compound, symmetry, case, functional, remark, result
ordered W0.4Mo0.6S0.8Se1.2, Cm, -, GFN1-xTB (tight binding), doubtful: it relaxed to a cell whose proportions differ from the given one's by over 8%, theoretical widest gap near the Fermi level 1.190 eV; theoretical gap between filled and empty levels 1.190 eV
RuLaBa2O6, R-3, "La_{Ba}^× defect, 30-atom supercell", HSE12s, not the ground state; doubtful, theoretical widest gap near the Fermi level 1.103 eV